Simulation summary

When BiCs3Cl6 [C2/c] is calculated with r²SCAN+rVV10 shifted to the HSE06 gap, the long-wavelength refractive index is 1.79, the clamped-ion dielectric permittivity ε(∞) is 3.20, the index of refraction n for 589 nm light is 1.83, the long-wavelength refractive-index anisotropy is 0.014, the double refraction for 589 nm light is 0.015 and the V-number is 26. As measured, it has a refractive index of 1.734 (at 589 nm, least principal value).
We ran r²SCAN+rVV10 shifted to the HSE06 gap on Ba3Sn2As4 [C2/c] and found that its long-wavelength refractive index is 3.12, its clamped-ion dielectric permittivity ε(∞) is 9.74, its index of refraction n for 589 nm light is 3.83, its long-wavelength refractive-index anisotropy is 0.227, its double refraction for 589 nm light is 0.191 and its energy at which direct absorption first reaches 1 per micrometre is 1.36 eV.
We ran r²SCAN+rVV10 shifted to the HSE06 gap on LiTl2SbSe4 [I-4] and found that its long-wavelength refractive index is 2.77, its clamped-ion dielectric permittivity ε(∞) is 7.69, its index of refraction n for 589 nm light is 3.45, its long-wavelength refractive-index anisotropy is 0.238, its double refraction for 589 nm light is 0.496 and its energy at which direct absorption first reaches 1 per micrometre is 1.98 eV.
We ran r²SCAN+U shifted to the HSE06 gap on SrMnO(BO3) [Pnma] and found that its long-wavelength refractive index is 1.87, its clamped-ion dielectric permittivity ε(∞) is 3.48, its index of refraction n for 589 nm light is 1.91, its long-wavelength refractive-index anisotropy is 0.139, its double refraction for 589 nm light is 0.160 and its V-number is 27.